First-principles data

cubic double perovskite BiBaO3
functional: DFT (PBEsol)
formation energy from the elements: -1.89 eV per atom

Ru7Co [P4/mmm], -0.8% uniaxial strain along [001]
functional: DFT (PBEsol)
length of lattice vector a: 5.290 angstrom
unit cell dimension c: 3.700 angstrom
crystallographic density Dx: 12.29 g/cm^3
average distance from each atom to its closest neighbor: 2.612 angstrom
smallest first-neighbour distance of ruthenium: 2.596 angstrom
d_max from Ru to its first coordination shell: 2.694 angstrom